Calculations on orthorhombic HfVWSi₆ in Fmm2, no. 42 with r2SCAN-L yield an average DOS within approximately ±0.2 eV of the Fermi level of 0.241 states/eV per atom.
Calculations on tetragonal PbZnSn₂Sb₄ in I4̄, no. 82 (P = 4.5 GPa) with PBEsol yield a mean atomic volume of 32.1 Å3/atom.
Calculations on Zr2SnSe6 in P-3m1 with r2SCAN+D3(BJ) yield a mean atomic volume of 25.8 Å3/atom.
With PBEsol, we obtain for orthorhombic Ta₃WCo₂ in Fmm2, no. 42 (+1.5% biaxial strain parallel to (001), zero out-of-plane strain) (remark: without LO-TO splitting) an ω_max(Γ) of 332 cm⁻¹.
Calculations on trigonal Ba₃Au₂Zn₂As₄ in P3̄m1, no. 164 with MACE-MPA-0 (machine-learned potential) (remark: without LO-TO splitting) yield an ω_max(Γ) of 178 cm⁻¹.
With r2SCAN+D3(BJ), we obtain for trigonal Pt₅Se₆Te₄ in P3m1, no. 156 (under uniaxial strain of +2.25% in the [112̄0] direction) a computed band gap E_g of 0.00 eV.
Calculations on orthorhombic Ga₅N₂P₃ in Imm2, no. 44 with r2SCAN yield a lattice parameter along the a axis of 3.586 Å, a unit-cell edge length b of 18.20 Å, a c-axis length of 4.986 Å, a volumetric mass density of 4.793 g cm⁻³ and an avg. NN distance r_NN of 2.105 Å.
With BEEF-vdW, we obtain for rhombohedral LiAlSe₂ in R3̄m, no. 166 an elastic Debye temperature θ_D of 364.2 K.
Calculations on orthorhombic Mg₂ZnO₃ in Pmmm, no. 47 with PBEsol yield a formation energy of -2.35 eV atom⁻¹.
With PET-MAD-S 1.6 (machine-learned potential), we obtain for trigonal Ga₅AlN₄As₂ in P3m1, no. 156 an incompressibility of 127 GPa.
With HSE06, we obtain for V4Mn2Ir5Ru in I4/mmm (remark: doubtful: it relaxed to a cell whose proportions differ from the given one's by over 8%) a computed band gap E_g of 0.00 eV.
Calculations on ScNi4Al in Cmmm with MACE-MPA-0 (machine-learned potential) yield an incompressibility of 147 GPa.
Calculations on orthorhombic AlBNSb in Pmm2, no. 25 with RPA@r2SCAN yield a formation energy of -0.02 eV atom⁻¹.
With WC, we obtain for tetragonal Nb₂Ni in I4/mcm, no. 140 (under biaxial strain of +2.4% in the (100) plane) an average DOS within approximately ±0.2 eV of the Fermi level of 1.196 states/eV per atom.
Calculations on trigonal CsScCdBr₆ in P312, no. 149 with PET-MAD-S 1.6 (machine-learned potential) yield an incompressibility of 17 GPa.
With PET-OMAD-S (machine-learned potential), we obtain for orthorhombic Ga₂Al₂P₃Sb in Cmm2, no. 35 an incompressibility of 71 GPa.
With PBEsol+DMFT, we obtain for orthorhombic V₃CuAg in Cmcm, no. 63 a maximum dynamically screened moment of a d shell in the paramagnetic state of 0.309 μB, a maximum short-time (τ = 0) d-shell moment of 1.980 μB and an effective mass enhancement of 1.302.
Calculations on monoclinic Zn₂Cd₂SSe₂Te in Cm, no. 8 with PBEsol yield an incompressibility of 56 GPa.
Calculations on tetragonal RhCu₄Al₅ in P4/m, no. 83 with PBEsol yield a resistivity ρ at 300 K of 10.4 μΩ cm.
With r2SCAN, we obtain for tetragonal EuCuGe₃ in I4mm, no. 107 (remark: without LO-TO splitting) an ω_max(Γ) of 228 cm⁻¹.
With rVV10, we obtain for triclinic TlIn₃H₄S₄ in P1, no. 1 a computed minimum direct band gap of 1.012 eV.
Calculations on NaCa2SbO in P4/mmm (on the lattice of NaCa2AsO) with PBEsol yield a computed minimum direct band gap of 0.334 eV.
With HISS+SOC, we obtain for LiGaSe2 in I-42d a stiffness matrix element C33 of 61.02 GPa, a stiffness matrix element C44 of 31.85 GPa, a frequency of the highest optical mode at Γ in the computed cell of 345.0 cm⁻¹, a Poisson's ratio ν_H in the Hill approximation of 0.287, a speed of sound (longitudinal, polycrystalline) of 4.078 km/s and an aggregate shear-wave velocity V_S of 2.229 km/s.
Calculations on Ba2LaRuO6 in R-3 (+2% uniaxial strain along [0001], other dimensions held) with r2SCAN (remark: not the ground state; without LO-TO splitting) yield an ω_max(Γ) of 725 cm⁻¹.